r2SCAN+rVV10 predicts that orthorhombic Na2MgCl4 (Pbam, #55) has a net magnetic moment μ of 0.00 μB/atom. PBE gives tetragonal Gd2HfO4Te (P4/mmm, #123) a net magnetic moment μ of 0.00 μB/atom. PBE predicts that wurtzite-stannite Cu2MgSiSe4 has a net magnetic moment μ of 0.00 μB/atom. r²SCAN predicts that tetragonal lead tungstate has a net magnetic moment μ of 0.00 μB/atom. HSEsol predicts that tetragonal Cu2CdGeTe4 (I-42m, #121) has a net magnetic moment μ of 0.00 μB/atom. r²SCAN gives monoclinic Lu4YAc3O12 (Pm, #6) a net magnetic moment μ of 0.00 μB/atom. r²SCAN predicts that cubic PbCrO3 (Fd-3m, #227) has a net magnetic moment μ of 0.33 μB/atom. r²SCAN predicts that Co2Mn2O3S (C2) has a net magnetic moment μ of 0.50 μB/atom. r²SCAN gives orthorhombic Ba2Mn2BiAs3 (Imm2, #44) a net magnetic moment μ of 0.00 μB/atom. r²SCAN gives monoclinic Mg2ScOsO6 (C2/m, #12) a net magnetic moment μ of 0.00 μB/atom. r²SCAN gives tetragonal NaPb3 (I4/mmm, #139) a net magnetic moment μ of 0.00 μB/atom. PBE predicts that hexagonal NdCuSi (P6_3/mmc, #194) (remark: 4f moments left out) has a net magnetic moment μ of 0.00 μB/atom.